Q: What does DFT (r2SCAN) give for Rb2Tl3PuO6 [C2/m, No. 12]?
A: The calculated band-gap energy is 1.44 eV.

Q: What does r2SCAN+rVV10 give for C6H13NO3 [P-1, No. 2]?
A: The average Bader charge of C is 0.54 e, the average Bader charge of H is 0.12 e, the average Bader charge of O is -1.23 e and the average Bader charge of N is -1.17 e.

Q: What does DFT (r2SCAN) give for NbNi4Ag [F-43m, No. 216]?
A: The formation enthalpy is -0.12 eV atom⁻¹.

Q: What does r2SCAN+rVV10 give for C8H20Cl4MoO2 [P2_1/c, No. 14]?
A: The formation enthalpy is -0.43 eV atom⁻¹.

Q: What does DFT (r2SCAN) give for Y2ScZn6 [P6/mmm, No. 191]?
A: The 4d-projected local density of states at the Fermi level per eV per yttrium atom is 0.99, the 3d-projected local density of states at the Fermi level per eV per scandium atom is 1.34 and the 3d-projected local density of states at the Fermi level per eV per zinc atom is 0.013.

Q: What does r2SCAN+U give for Fr2KU2Si4O14 [Cmmm, No. 65]?
A: The modulus of the U atomic spin moment with SO coupling is 1.16 Bohr magnetons.

Task: estimate the DFT (r2SCAN) result for Y3In2Al2 [C2/m, No. 12].
Answer: mean Y Bader volume 18.5 Å3, mean In Bader volume 35.3 Å3 and mean Al Bader volume 24.6 Å3

Q: What does r2SCAN+rVV10 give for Cs2EuI4 [I4/mmm, No. 139]?
A: The nearest-neighbour Eu–I distance is 3.12 Å and the nearest-neighbour Cs–I distance is 3.74 Å.

Task: estimate the DFT (r2SCAN) result for ordered ZnGa1.5Al3.5 [P2/m, No. 10].
Answer: g(E_F) 0.33 per eV per atom

Task: estimate the r2SCAN+rVV10 shifted to the HSE06 gap result for C14H13NOS [P2_1, No. 4].
Answer: absorption threshold for vertical transitions at α = 1 μm⁻¹ 4.36 eV, calculated onset energy in excess of the band gap E_g 0.11 eV, absorption threshold for vertical transitions at α = 10 μm⁻¹ 4.90 eV, α_dir(589 nm) 0.00 per μm and ideal PCE at 0.5 μm absorber thickness (direct transitions only) 0.0 %

Task: estimate the r2SCAN+rVV10 result for Rb2(SH)I [P2_1/m, No. 11].
Answer: average electron effective mass 0.37 m₀

Task: estimate the r2SCAN+rVV10 shifted to the HSE06 gap result for KPuSn2Cl8 [P-1, No. 2].
Answer: refractive index at 589 nm in a direction 28° from the a axis 1.80, principal refractive index at 589 nm (42° from b) 1.84 and index of refraction at 589 nm for light polarized 40° from the c-axis 1.85